Computed values

DFT-HSE06 gives F on O's site in amorphous In2O3 (mean over 4 sites with 3 In around the defect's anion, Fermi level at the conduction band minimum, against ½F2 and ½O2) (remark: a learned potential made the glass; not checked against measurements; the sites that gave a value needn't be typical; some sites trap no further electrons; some of its traps are shallow in r2SCAN, and may ionise in a larger cell) a charged-state formation energy (q = -1) of 1.10 eV.
rev-vdW-DF2 predicts that Cp adsorbed on Rh(111) precovered with 4.0 CO per nm² (1.01 nm² cell) (remark: this method missed its lab check on clean surfaces) has a formation energy relative to CH$_{4}$(g) and H$_{2}$(g) of 3.32 eV and an adsorption energy penalty vs. the clean surface (positive = weaker binding) of -0.28 eV.
DFT-HSE06 gives interstitial O near the interfaces of the HfO$_{2}$/SiO$_{2}$/Si(001) structure (1.1 Å into the amorphous SiO2 from interface 1, the upper (001) face of Si against SiO2, bonded to 2 Si at charge 0, bonded to 2 Si at charge -2, Fermi level at the VBM of Si, against O2 molecules) (remark: one site in one model; not converged with the cell's size; its depth differs with its charge; not checked against measurements) a ΔH$_{f}$ (q = -1) of 1.72 eV.
rev-vdW-DF2 gives MoCp(CO) adsorbed on Mo(321) (remark: this method missed its lab check) an energy of formation from Mo(s), CH$_{4}$(g), H$_{2}$O(g) and H$_{2}$(g) of 3.83 eV.
rev-vdW-DF2 gives CCH$_{2}$CH$_{2}$CCCHCHC adsorbed on the Ir(111) surface (remark: this method missed its lab check) a formation energy relative to CH$_{4}$(g) and H$_{2}$(g) of 6.73 eV.
HISS predicts that a +2 charged peroxide defect (self-trapped holes) in amorphous indium gallium zinc oxide (In:Ga:Zn = 1:4:1) (on atoms within a few Å of an O site at the top of the valence band, originally bonded to Ga at 1.90 Å, Zn at 1.91 Å, Zn at 1.98 Å, Fermi level at the conduction band minimum, against the perfect film) (remark: a learned potential made the glass; not checked against measurements, and a related check on crystals missed; one site in one model; includes a lasting rearrangement of the glass) has a charged-state formation energy (q = +2) of 5.54 eV.
r2SCAN+rVV10//rev-vdW-DF2 predicts that CH$_{2}$NC(CH$_{3}$)NC adsorbed on the Co(0001) surface (remark: the same calculation in rev-vdW-DF2 missed its lab check) has a formation energy w.r.t. CH$_{4}$(g) + NH$_{3}$(g) + H$_{2}$(g) of 5.64 eV.
DD-PBE0 predicts that a single O$_{2}$ molecule in an interstitial position in amorphous 3:1 In-Ga oxide (at a site beside a void where it rests at charge 0 as a triplet O2 molecule, with O bonded to In at 2.57 Å, and O bonded to In at 2.47 Å, Fermi level at the conduction band minimum, against O2 gas) (remark: a learned potential made the glass; not checked against measurements, and a related check on crystals missed; without dispersion; one site in one model) has a charged-state formation energy (q = 0) of 1.70 eV, a charged-state formation energy (q = -1) of 0.62 eV and a charged-state formation energy (q = -2) of -0.22 eV.
PBEsol on r2SCAN geometries gives W vacancy (V_W) in amorphous W$_{64}$B$_{20}$N$_{16}$ (mean over sites) (remark: not checked against measurements; a learned potential made the glass; sites were chosen for an easy hop of the host's atom) a ΔE$_{f}$ relative to bulk tungsten of 2.08 eV.
HISS predicts that interstitial H near the interface of SiO2 on Si(110) (0.2 Å into the Si from interface 1, bonded to 1 Si at charge +1, bonded to 1 Si at charge -1, Fermi level at the VBM of Si, against H2 molecules) (remark: one site in one model; not checked against measurements) has a ΔH$_{f}$ (q = +1) of 0.02 eV and a ΔH$_{f}$ (q = 0) of 1.64 eV.
rev-vdW-DF2 gives CH$_{2}$C(C)O adsorbed on the Ru(10$\bar{1}$5) surface (remark: this method missed its lab check) a formation energy w.r.t. CH$_{4}$(g) + H$_{2}$O(g) + H$_{2}$(g) of 1.95 eV.
DFT-r2SCAN gives interstitial H near the interface of SiO$_{2}$ on the polar faces of GaN (0.1 Å into the amorphous SiO2 from interface 2, the N face, (000-1), of GaN against SiO2, bonded to 1 N at charge +1, bonded to 1 Si at charge -1, Fermi level at the VBM of GaN, against H2 molecules) (remark: one site in one model; not checked against measurements) a ΔH$_{f}$ (q = +1) of -2.02 eV and a ΔH$_{f}$ (q = -1) of 3.51 eV.
RPBE//rev-vdW-DF2 predicts that Zr(CH2)(CH3)Cp2 adsorbed on Si-terminated ZrSi2(021) (axes c < a < b) (remark: the same calculation in rev-vdW-DF2 missed its lab check) has an energy of formation from Zr(s), CH$_{4}$(g) and H$_{2}$(g) of 12.47 eV.
RPBE//rev-vdW-DF2 gives Cp adsorbed on Si-terminated hexagonal MoSi2(10-11) (remark: the same calculation in rev-vdW-DF2 missed its lab check) a formation energy relative to CH$_{4}$(g) and H$_{2}$(g) of 6.74 eV.
rev-vdW-DF2 predicts that Ti(N(CH3)2)2(NH)Cl adsorbed on N/Ti-terminated TiN(100) (remark: this method missed its lab check) has a reaction energy of formation from solid titanium and the gases CH$_{4}$, NH$_{3}$, HCl and H$_{2}$ of -2.23 eV.
optB88-vdW//rev-vdW-DF2 predicts that SiICH$_{2}$CHCH$_{2}$ on Si-terminated NiSi$_{2}$(111) (remark: the same calculation in rev-vdW-DF2 missed its lab check) has an E$_{form}$ using CH$_{4}$, SiH$_{4}$, HI and H$_{2}$ gases as references of 0.74 eV.
HISS predicts that H interstitial near the amorphous Al$_{2}$O$_{3}$/amorphous InGa$_{3}$Zn$_{2}$O$_{8}$ interface (1.3 Å into the amorphous InGa3Zn2O8 from interface 2, bonded to 1 O at charge +1, bonded to 1 Ga + 1 In at charge -1, Fermi level at the VBM of amorphous InGa3Zn2O8, against H2 molecules) (remark: one site in one model; not converged with the cell's size; its depth differs with its charge; not checked against measurements) has a ΔH$_{f}$ (q = -1) of 5.03 eV.
HISS predicts that O-vacancy defect near the interface of an amorphous HfO$_{2}$ film on amorphous InGa$_{3}$Zn$_{2}$O$_{8}$ (4.1 Å into the amorphous InGa3Zn2O8 from interface 1, at a site bonded to 1 Ga + 2 In, Fermi level at the VBM of amorphous InGa3Zn2O8, against O2 molecules) (remark: one site in one model; not checked against measurements) has a ΔH$_{f}$ (q = +1) of 0.36 eV and a ΔH$_{f}$ (q = 0) of 3.77 eV.
HSE06 (relaxed in HSE06) predicts that a single O$_{2}$ molecule in an interstitial position in amorphous 2:1 In-Zn oxide (at a site beside a void where it rests at charge 0 as a triplet O2 molecule, with O bonded to Zn at 2.20 Å, and O bonded to Zn at 2.22 Å, Fermi level at the conduction band minimum, against O2 gas) (remark: a learned potential made the glass; not checked against measurements, and a related check on crystals missed; without dispersion; one site in one model; includes a lasting rearrangement of the glass) has a charged-state formation energy (q = -1) of 0.53 eV.
RPBE//rev-vdW-DF2 gives SiOH on Si-terminated Mo$_{3}$Si(110) (remark: the same calculation in rev-vdW-DF2 missed its lab check) a formation energy w.r.t. H$_{2}$O(g) + SiH$_{4}$(g) + H$_{2}$(g) of -0.92 eV.
rev-vdW-DF2 gives CH3C(CH)OH adsorbed on Al/Co-terminated CoAl(110) (remark: this method missed its lab check) a formation energy w.r.t. CH$_{4}$(g) + H$_{2}$O(g) + H$_{2}$(g) of 2.17 eV.
HISS predicts that the F dopant at the O site of amorphous In-Ga-O with cation ratio In:Ga = 1:5 (at an O site originally bonded to Ga at 1.84 Å, Ga at 1.90 Å, Ga at 1.98 Å, Fermi level at the conduction band minimum, against ½F2 and ½O2) (remark: a learned potential made the glass; not checked against measurements; one site in one model; in a larger cell the conduction band may take its electrons) has a charged-state formation energy (q = -1) of 1.41 eV.
optB88-vdW//rev-vdW-DF2 predicts that cyclo[CH2CH2CHCHCH2CHCHCH] adsorbed on Cu(111) (remark: the same calculation in rev-vdW-DF2 missed its lab check) has a formation energy relative to CH$_{4}$(g) and H$_{2}$(g) of 7.98 eV.
rev-vdW-DF2 gives ring-C6 adsorbed on Ni-terminated δ-Ni2Si(100) (axes b < a < c) (ring-C6: a ring of bare carbon atoms) (remark: this method missed its lab check) a formation energy relative to CH$_{4}$(g) and H$_{2}$(g) of 12.84 eV.
HSE06 (relaxed in HSE06) predicts that F interstitial in amorphous InGaZnO$_{4}$ (cooling rate 270 K/ps) (at a site where it rests at charge -1 as a fluoride ion, with F bonded to Zn at 2.09 Å, In at 2.17 Å, In at 2.23 Å, Fermi level at the conduction band minimum, against ½F2) (remark: a learned potential made the glass; not checked against measurements; one site in one model; includes a lasting rearrangement of the glass) has a charged-state formation energy (q = -1) of -3.65 eV.
HISS gives a N$_{2}$_i molecule in a-In-Ga-Zn-O at an In:Ga:Zn atomic ratio of 3:1:1 (at a site beside a void where it rests at charge 0 as an N2 molecule, with N bonded to no metal, and N bonded to no metal, Fermi level at the conduction band minimum, against N2 gas) (remark: a learned potential made the glass; not checked against measurements; without dispersion; one site in one model) a charged-state formation energy (q = 0) of 0.87 eV.
RPBE//rev-vdW-DF2 predicts that Al(acac)Cl adsorbed on Al/Rh-terminated RhAl(110) (acac: acetylacetonate) (remark: the same calculation in rev-vdW-DF2 missed its lab check) has a reaction energy of formation from solid aluminum and the gases CH$_{4}$, H$_{2}$O, HCl and H$_{2}$ of 3.45 eV.
DFT-HSE06 predicts that near-interface V_N, Si$_{3}$N$_{4}$ on the polar faces of GaN (3.7 Å into the amorphous Si3N4 from interface 1, the Ga face, (0001), of GaN against Si3N4, at a site bonded to 3 Si, Fermi level at the VBM of GaN, against N2 molecules) (remark: one site in one model; the defect moves or rebonds away from this site; includes a wider rearrangement of the stack; not converged with the cell's size; not checked against measurements) has a ΔH$_{f}$ (q = 0) of 0.90 eV.
DFT-r2SCAN predicts that near-interface N vacancy in Si$_{3}$N$_{4}$/Si(111) (1.2 Å into the amorphous Si3N4 from interface 2, at a site bonded to 3 Si, Fermi level at the VBM of Si, against N2 molecules) (remark: one site in one model; not checked against measurements) has a ΔH$_{f}$ (q = +1) of 4.20 eV, a ΔH$_{f}$ (q = 0) of 4.32 eV and a ΔH$_{f}$ (q = -1) of 5.08 eV.
DD-PBE0 gives fluorine substituting for oxygen in amorphous indium gallium zinc oxide (In:Ga:Zn = 2:3:1) (at an O site originally bonded to Ga at 1.87 Å, In at 2.12 Å, In at 2.14 Å, Fermi level at the conduction band minimum, against ½F2 and ½O2) (remark: a learned potential made the glass; not checked against measurements; one site in one model; includes a lasting rearrangement of the glass) a charged-state formation energy (q = -1) of -0.98 eV.
rev-vdW-DF2 predicts that H(ads) on Al-terminated gamma-TiAl(110) (remark: this method missed its lab check) has a formation energy referenced to gas-phase H$_{2}$ of -0.57 eV.
HSE06 (relaxed in HSE06) predicts that the Cl dopant at the O site of amorphous In-Ga-O with cation ratio In:Ga = 1:1 (at an O site originally bonded to Ga at 1.83 Å, In at 2.09 Å, In at 2.10 Å, Fermi level at the conduction band minimum, against ½Cl2 and ½O2) (remark: a learned potential made the glass; not checked against measurements; one site in one model) has a charged-state formation energy (q = +1) of 2.22 eV.